First-principles data

Q: What does G0W0 from r2SCAN (with r2SCAN's spin-orbit coupling added) give for cubic thallium iodide?
A: The calculated direct bandgap Eg,dir (G0W0 with SOC) is 2.82 eV and the calculated difference between the direct and fundamental band gaps (G0W0+SOC) is 0.85 eV.

Q: What does G0W0 from r2SCAN (with r2SCAN's spin-orbit coupling added) give for HgAl2Te4 in I-4?
A: The calculated direct bandgap Eg,dir (G0W0 with SOC) is 2.05 eV and the calculated difference between the direct and fundamental band gaps (G0W0+SOC) is 0.00 eV.

Task: estimate the G0W0 from r2SCAN (with r2SCAN's spin-orbit coupling added) result for cesium hydroxide in Cmc21.
Answer: calculated direct bandgap Eg,dir (G0W0 with SOC) 6.77 eV and calculated difference between the direct and fundamental band gaps (G0W0+SOC) 0.04 eV

Task: estimate the G0W0 from r2SCAN (with r2SCAN's spin-orbit coupling added) result for S2 Sn1 Sr1 in Pm.
Answer: calculated direct bandgap Eg,dir (G0W0 with SOC) 1.22 eV and calculated difference between the direct and fundamental band gaps (G0W0+SOC) 0.02 eV

Task: estimate the G0W0 from r2SCAN (with r2SCAN's spin-orbit coupling added) result for PbBiO2Cl in Cmcm.
Answer: calculated direct bandgap Eg,dir (G0W0 with SOC) 3.34 eV and calculated difference between the direct and fundamental band gaps (G0W0+SOC) 0.04 eV

Task: estimate the G0W0 from r2SCAN (with r2SCAN's spin-orbit coupling added) result for Ra2ScAsO6 in Fm-3m.
Answer: calculated direct bandgap Eg,dir (G0W0 with SOC) 4.83 eV and calculated difference between the direct and fundamental band gaps (G0W0+SOC) 0.02 eV

Task: estimate the G0W0 from r2SCAN (with r2SCAN's spin-orbit coupling added) result for Cl2 Se1 Zn2 in C2.
Answer: calculated direct bandgap Eg,dir (G0W0 with SOC) 4.19 eV and calculated difference between the direct and fundamental band gaps (G0W0+SOC) 0.00 eV

Q: What does G0W0 from r2SCAN (with r2SCAN's spin-orbit coupling added) give for potassium hexahydridoplatinate in Fm-3m?
A: The calculated direct bandgap Eg,dir (G0W0 with SOC) is 6.63 eV and the calculated difference between the direct and fundamental band gaps (G0W0+SOC) is 0.17 eV.

Task: estimate the G0W0 from r2SCAN (with r2SCAN's spin-orbit coupling added) result for SbSeBr in P3m1.
Answer: calculated direct bandgap Eg,dir (G0W0 with SOC) 1.36 eV and calculated difference between the direct and fundamental band gaps (G0W0+SOC) 0.03 eV

Task: estimate the G0W0 from r2SCAN (with r2SCAN's spin-orbit coupling added) result for Au1 F2 K1 in I4/mcm.
Answer: calculated direct bandgap Eg,dir (G0W0 with SOC) 3.97 eV and calculated difference between the direct and fundamental band gaps (G0W0+SOC) 0.84 eV

Task: estimate the G0W0 from r2SCAN (with r2SCAN's spin-orbit coupling added) result for Br2 Mo2 S1 in Cmcm.
Answer: calculated direct bandgap Eg,dir (G0W0 with SOC) 1.77 eV and calculated difference between the direct and fundamental band gaps (G0W0+SOC) 0.00 eV

Q: What does G0W0 from r2SCAN (with r2SCAN's spin-orbit coupling added) give for magnesium indium selenide in R-3m?
A: The calculated direct bandgap Eg,dir (G0W0 with SOC) is 1.60 eV and the calculated difference between the direct and fundamental band gaps (G0W0+SOC) is 0.00 eV.

Q: What does G0W0 from r2SCAN (with r2SCAN's spin-orbit coupling added) give for Bi2 Rb2 Sn1 in Ibam?
A: The calculated direct bandgap Eg,dir (G0W0 with SOC) is 0.66 eV and the calculated difference between the direct and fundamental band gaps (G0W0+SOC) is 0.00 eV.

Q: What does G0W0 from r2SCAN (with r2SCAN's spin-orbit coupling added) give for Br2 Cd1 Ga2 Ge2 Te2 in R-3m?
A: The calculated direct bandgap Eg,dir (G0W0 with SOC) is 1.46 eV and the calculated difference between the direct and fundamental band gaps (G0W0+SOC) is 0.00 eV.

Task: estimate the G0W0 from r2SCAN (with r2SCAN's spin-orbit coupling added) result for As1 Ga2 Se2 Si1 in P3m1.
Answer: calculated direct bandgap Eg,dir (G0W0 with SOC) 2.19 eV and calculated difference between the direct and fundamental band gaps (G0W0+SOC) 0.61 eV

Task: estimate the G0W0 from r2SCAN (with r2SCAN's spin-orbit coupling added) result for Nb1 S2 Se1 in P-1.
Answer: calculated direct bandgap Eg,dir (G0W0 with SOC) 1.28 eV and calculated difference between the direct and fundamental band gaps (G0W0+SOC) 0.29 eV